Calculated properties

HSE06 run on wurtzite GaN, K_Ga center, charge 0, spin 1, about Cs symmetry, nucleus: Ga with 4 N at 1.92 to 1.94 Å, 1.94 Å from the atom with the most spin, mean of 2 alike (remark: the isotropic part lacks core polarization) finished: ⁶⁹Ga isotropic hyperfine coupling = -45.9 MHz, Ga-69 dipolar hyperfine constant A_dip (A∥ = A_iso + 2A_dip) = -0.69 MHz
r2SCAN on HSE06 geometries run on beta-Ga2O3 (space group C2/m), Ge on Ga's site next to Mg on Ga's site, charge +1, spin 1/2, on the Ga site with 4 O at a mean 1.84 Å and the Ga site with 6 O at a mean 2.00 Å, about C1 symmetry, nucleus: Ga with 4 O at 1.82 to 1.90 Å, 1.9 Å from the atom with the most spin, the lower in isotropic coupling's size of 2 such (remark: the isotropic part lacks core polarization; in a test radical the isotropic part was over 25% off the all-electron value) finished: ⁶⁹Ga isotropic hyperfine coupling = -57.9 MHz, Ga-69 dipolar hyperfine constant A_dip (A∥ = A_iso + 2A_dip) = -1.01 MHz